First-principles data

Calculations on an O atom (bonded to 1 In, 1 Ga and 1 Zn; 3.03 Å from the defect) at interstitial H (charge -1; as H on metal; nearest metals Ga at 1.6 Å, In at 2.6 Å, Zn at 2.7 Å, In at 3.4 Å and Ga at 3.6 Å) in underdense amorphous InGaZnO4 of density 4.75 g/cm³ with r²SCAN (remark: not checked against measurements; a learned potential made the glass; usually not the lowest form at this charge; without the cell's charged background, about 0.2 eV higher per unit of positive charge; with the core hole its sign may differ) yield a ΔE_B(O 1s, initial state) with respect to the pristine-film O average of -0.31 eV and an initial-state contribution to the O 1s binding energy shift, referenced to the same atom with no defect present of 0.01 eV.
Calculations on the gas-phase reaction Al(nacnac)3 → Al(nacnac)2 + nacnac (nacnac: N,N'-dimethyl-2,4-pentanediiminato) with PBE0-D3(BJ) yield a r(Al-N), leaving ligand, reactant geometry of 2.058 Å, an overall Wiberg-Mayer bond order between the leaving ligand and the rest of the complex of 0.93, an atoms-in-molecules (AIM) charge on the leaving ligand in the reactant of -0.84 e and a bond snapping energy (electronic, unrelaxed fragments) of 517 kJ mol⁻¹.
Calculations on an adatom of O on free-standing monolayer 2H-MoTe2 with dielectric-dependent range-separated hybrid r²SCAN (remark: a charge is only barely stable) yield a q at E_F = E_VBM + E_g/2 of 0.00 e, a maximum stable charge state of 0.00 e and a minimum stable charge state of -1 e.
Calculations on a shorted metal-insulator-metal capacitor with RhAl(110) electrodes and a wurtzite AlN(0001) dielectric (8-cation-plane slab, RhAl in the CsCl structure epitaxially strained to the slab, atomically abrupt contacts, no domain walls) with r²SCAN+rVV10 (remark: the same calculation in HSE06 missed its lab check; the electrode is strained by up to 6.4%; sensitive to the k-mesh) yield a conduction-band offset from the electrode Fermi level (P away from the interface) of 3.12 eV, an electron barrier Φ_e at the interface with positive bound polarization charge of 2.97 eV, a hole Schottky barrier height with polarization pointing away from the interface of 1.80 eV and a Schottky barrier for holes Φ_Bp (P toward the contact) of 1.95 eV.
With PBEsol on r²SCAN geometries, we obtain for Al on Ta's site in Ta2C (P-3m1) (remark: not checked against measurements) a defect formation energy of dissolved Al, chemical potentials fixed by bulk Al and bulk Ta of 1.81 eV.
With rev-vdW-DF2//r²SCAN+rVV10, we obtain for the reaction Ru(PhEt)(Et-chd·H)* + H2 → RuH(PhEt)* + Et-chd·H2 on methylated amorphous SiO2 (a model of SiOCH), with 2.8 Si-CH3 and 1.4 OH per nm², carrying the product of O-H* + Ru(PhEt)(Et-chd) → O-Ru(PhEt)(Et-chd·H)* (surface cell area 1.45 nm²) (remark: not checked against measurements; a higher saddle may lie on the way; a lower path may exist; an unconfirmed saddle; its electronic state is in doubt; one patch of a glass that a learned potential made; the slab may have a lower form) an activation barrier relative to the adsorbed state of 1.41 eV and a saddle-point energy relative to the isolated reactants of 1.34 eV.
Calculations on the reaction SiMe3(NMe2) → SiC4H12N* + CH3* (SiMe3(NMe2) = (dimethylamino)trimethylsilane) on Mo (110), bare (surface cell area 1.12 nm²) with RPBE//r²SCAN+rVV10 (remark: r2SCAN+rVV10 missed its lab check on barriers) yield an activation barrier relative to the adsorbed state of 0.78 eV and a saddle-point energy relative to the isolated reactants of 1.32 eV.
With r²SCAN, we obtain for one oxygen atom captured by a single vacancy in Ti (titanium) (P63/mmc, no. 194) (exposed to O2 gas at 1 bar, equilibrium vacancy population, compound formation suppressed) (remark: not checked against measurements; a site further from the vacancy may bind it more; beyond the dilute limit, so only a formal value) a log10 of the oxygen solubility (atoms per host atom) at 100 °C of 45.8, a log10 of the oxygen solubility (atoms per host atom) at 400 °C of 23.6 and a log10 of the oxygen solubility (atoms per host atom) at 800 °C of 13.4.
Calculations on tetragonal ZrO2 (P42/nmc) whose cation sites are 3.12% Y and 3.12% Ga and whose O sites are 1.56% vacant for charge compensation (σ = 0, single SQS configuration, Zr30YGaO63) with r²SCAN+rVV10 yield an O effective coordination number of 3.3 and an average bond length of O of 2.146 Å.
With DD-PBE0 on HSE06 geometries, we obtain for the As_Si–Pt_Si complex in c-silicon (charge -1, spin 1, about C3v symmetry, nucleus: Si with 4 Si at 2.36 Å, 5.93 Å from the atom with the most spin, mean of 6 alike) (remark: the ground state is unsure; sensitive to the k-mesh; the isotropic part lacks core polarization) an A_iso(²⁹Si) of -22.0 MHz and an axial spin-dipolar term b of the ²⁹Si A-tensor (A∥ = a_iso + 2b) of -2.06 MHz.
With HSE06-D3(BJ)//r²SCAN+rVV10 with a CCSD(T) cluster correction, we obtain for the etch step (*N)2(*NH)Si(OH) + HF(g) → (*N)2(*NH)SiF + H2O(g) (HF replacing OH, with a neighbouring group of the surface as the proton's relay) on β-Si3N4(0001) with a mixed termination of 6.0 OH nm⁻² and 6.0 NH nm⁻² (cell area 1.50 nm²) (remark: r2SCAN+rVV10 missed its lab check on barriers; a higher saddle may lie on the way; the saddle covers only a later part of the step; the surface is metastable, as it has a lower form) an E_a (from the adsorbed state) of 1.99 eV and a ΔE_TS vs. isolated reactants of 1.47 eV.
With r²SCAN+rVV10, we obtain for SiMeCl3 adsorbed on bare CoSi2(111), ending in a Si-Co-Si trilayer (molecular adsorbate, areal density 0.91 nm⁻²) (remark: at best metastable, as a reacted form is lower in r2SCAN+rVV10) an E_def,surf of 0.00 eV, an adsorbate deformation energy of 0.00 eV, an interaction energy of adsorbate and substrate frozen in their adsorbed geometries of -0.42 eV and a nonlocal dispersion contribution to the adsorption energy of -0.31 eV.
Calculations on an O atom (bonded to 1 In and 2 Ga; 3.09 Å from the defect) at interstitial H (charge -1; as a hydroxyl; nearest metals Ga at 2.5 Å, In at 2.7 Å, In at 3.0 Å, In at 3.0 Å and In at 3.3 Å) in amorphous In-Ga-Zn oxide (In:Ga:Zn = 3:1:1) with HSE06 on r²SCAN geometries (remark: such values missed their lab check; a learned potential made the glass; it may ionize in a larger cell; metals trap two of the electrons, and in HSE06 such forms are almost never as stable as charge +1; includes a lasting rearrangement of the glass) yield a ¹⁷O QCC (C_Q) of 5.72 MHz.
With r²SCAN+rVV10, we obtain for wurtzite ZnO with 25% Sr on the cation sublattice (stress-free, Zn36Sr12O48 SQS supercell, one configuration, monodomain) an e33 (clamped-ion) of -0.55 C m⁻², an internal-strain part of the piezoelectric stress constant e33 of 1.92 C m⁻² and an unrelaxed-ion elastic constant C33 of 248 GPa.
With LC-ωPBE-D3(BJ)/SMD//B3LYP-D4, we obtain for the aqueous oxidation of the Ge-Ge bond of GeH2(GeH3)-GeH3 (a cluster model of germanium) by H2O2 (3 further explicit waters, etchant at 1 mol/L, one-step oxidation) (remark: this method missed its lab check; the change with temperature is unreliable; B3LYP-D4 and ωB97M-V disagree, so the saddle may be misplaced; ωB97M-V's barriers for Ge and SiGe are far above those from measured etch rates) a log10(k_Eyring/s⁻¹) per bond at 80 °C with 1 mol/L etchant of -19.5.
Calculations on the reaction [CH3O3S]* + HfCp(NMe2)3 → NMe2* + [CH3O3S]Hf(C5H5)(NMe2)2* (HfCp(NMe2)3 = (cyclopentadienyl)tris(dimethylamido)hafnium) at a full inhibitor layer of methanesulfonic acid (bound by MeSO3H → CH3SO3* + ½ H2; 6.1 per nm²) on W (110), bare (supercell area 1.48 nm², p_gas = 10 Pa) with transition-state theory on optB88-vdW//r²SCAN+rVV10 (remark: not checked against measurements; from a constrained structure, not a true saddle; the final products' energy is unknown; with estimated vibrations) yield a lg(r_net / s⁻¹) per site, competing pathways excluded, T = 150 °C of -105.0, a lg(r_net / s⁻¹) per site, competing pathways excluded, T = 250 °C of -86.3 and a lg(r_net / s⁻¹) per site, competing pathways excluded, T = 350 °C of -73.6.
With rev-vdW-DF2, we obtain for the reaction Al(CH3CH(CH2)CH3)3(g) + RuCp2(g) → RuAl(s) + 2 CpH(g) + 3 CH3C(CH2)CH3(g) + 1/2 H2(g) (remark: this method missed its lab check, putting depositions too far uphill) an E_elec(products) − E_elec(reactants) of 0.85 eV, a Gibbs free energy of reaction at 200 °C and 1 bar partial pressure of each gas of -2.19 eV, a Gibbs free energy of reaction at 300 °C and 1 bar partial pressure of each gas of -2.76 eV and a Gibbs free energy of reaction at 400 °C and 1 bar partial pressure of each gas of -3.32 eV.
With RPBE//r²SCAN+rVV10, we obtain for the removal of one surface atom as SO(g) on monolayer MoS2, after adsorbing 2.9 O per nm² (1.40 nm² cell) (remark: not checked against measurements; an upper bound; this coverage is unstable against its neighbours, or a lower structure was missed) a lowest-energy removal cost among the sites examined, any ligands taken off the surface of 2.53 eV.
With r²SCAN, we obtain for Mn segregated to the Σ11 (113)[1-10] symmetric tilt GB in face-centred cubic Rh (solute concentration per unit boundary area: 1.19 nm⁻²) (remark: this method missed its lab check) a solute segregation energy from its most stable site in bulk Rh to the most favourable segregation site (negative for exothermic segregation) of -0.08 eV.
With LAK on r²SCAN geometries, we obtain for a Zn atom (bonded to 4 O at 1.87 to 2.30 Å) in amorphous In-Zn oxide (In:Zn = 1:1) (defect-free, quenched sample 3) (remark: such values missed their lab check; a learned potential made the glass; the sign means little, as η is near 1) an electric quadrupole interaction constant C_Q(⁶⁷Zn) of 41.9 MHz.
With a mean-field microkinetic model on rev-vdW-DF2 (worse than guessing on published processes), we obtain for thermal Ir ALD on Ir(111) using (MeCp)Ir(CHD) followed by HCHO (doses: 10 Pa for 2 s then 100 Pa for 10 s, with 5 s purges, chd: 1,3-cyclohexadiene) (remark: this model missed its lab check; the model has no sink for the precursor's carbon, so any that stays limits growth; no growth of Ir, with solid C favoured; that may be false, as this functional puts deposition too far uphill; not yet steady) a net Ir atom uptake per ALD cycle at 200 °C of 0.00 atoms/nm².
Calculations on gaseous InCp (name: (cyclopentadienyl)indium) with ωB97X-D3(BJ) yield an In Hirshfeld charge of 0.29 e and a Hirshfeld charge on the Cp ligand of -0.28 e.
Calculations on an O atom (bonded to 3 Ga; 3.52 Å from the defect) at interstitial H (charge +1; as a hydroxyl; nearest metals Ga at 2.4 Å, Ga at 2.4 Å, Ga at 2.7 Å, Ga at 2.8 Å and Ga at 3.0 Å) in amorphous indium gallium oxide with an atomic In:Ga ratio of 1:2 with r²SCAN (remark: such values missed their lab check; a learned potential made the glass; includes a lasting rearrangement of the glass) yield a ¹⁷O QCC (C_Q) of 6.05 MHz and an asymmetry parameter of the nuclear quadrupole interaction of 0.29.
With transition-state theory on ωB97M-V//PBE0-D3(BJ), we obtain for the gas-phase reaction ZnH(hmds) → Zn + SiMe3(NHSiMe3) (hmds: bis(trimethylsilyl)amido) (remark: not checked against measurements; spin-contaminated) a log10 of the first-order rate coefficient at the high-pressure limit, in s⁻¹, at 200 °C of -19.5, a log10 of the first-order rate coefficient at the high-pressure limit, in s⁻¹, at 300 °C of -13.7 and a log10 of the first-order rate coefficient at the high-pressure limit, in s⁻¹, at 400 °C of -9.6.